Calculated properties

r2SCAN+rVV10 predicts that the etch step (*O)SiF3 + HF(g) + H2O(g) → *OH + H2O(g) + SiF4(g) (HF breaking the last Si-O back bond, with H2O as the proton's relay; once the site has reacted with 2 HF) on (101)-oriented SiO$_{2}$ in the alpha-cristobalite phase with 4.9 surface F atoms per nm² (simulation cell of 1.63 nm²) (remark: the saddle covers only a later part of the step) has a zero-point contribution to the activation barrier measured from the adsorbed reactant of 0.03 eV and a ΔE$_{ZPE}$ of the transition state vs. separated reactants of 0.21 eV. r2SCAN+rVV10 predicts that the reaction GaCl3(g) + H* → GaCl2* + HCl(g) (exchange with a surface group; the two bonds swap partners) at a surface Si atom on H-covered Si(001)-2×1 (2.36 nm² cell) has a ZPE contribution to the surface reaction barrier E$_{a}$, referenced to the adsorbed reactant of -0.10 eV, a ΔE$_{ZPE}$ of the TS with respect to the separated reactants of -0.09 eV, a zero-point vibrational contribution to ΔE$_{ads}$ in the pre-reaction state of 0.01 eV and a ZPE contribution to the overall reaction energy, with reactants and products both at infinite separation of -0.04 eV. r2SCAN+rVV10 gives the etch step (*Ge)2GeCl2 + HCl(g) → (*Ge)GeCl3 + *GeH (HCl breaking the Ge-Ge back bond; once the site has reacted with 1 Cl2) on Si0.5Ge0.5(100)-(2×1), with one Cl on each dimer atom (at a site where one Ge atom starts bonded to Cl at 2.14, Cl at 2.25, Ge at 2.43, Ge at 2.53 Å, 1.22 nm² cell) (remark: includes the strain of a crowded layer; one random arrangement of the alloy) a zero-point energy contribution to the activation energy from the adsorbed state of -0.02 eV, a ZPVE correction to the saddle-point energy relative to isolated reactants of 0.01 eV, a change in zero-point energy on adsorption, before reaction of 0.03 eV and a zero-point energy correction to the reaction energy, from separated reactants to product of 0.07 eV. r2SCAN+rVV10 gives the etch step (*Ge)GeCl3 + *Ge-Cl → *Ge-*Ge + GeCl4(g), where the two that stay were already bonded before the step (GeCl4 leaving, with a neighbour's Cl; once the site has reacted with 2 HCl) on (2×1)-reconstructed Ge(100) carrying one Cl on every dimer atom (surface area of 1.28 nm² per cell) (remark: includes the strain of a crowded layer) a zero-point vibrational energy correction to the activation barrier of -0.03 eV and a zero-point correction to the reaction energy to the separated products of -0.04 eV.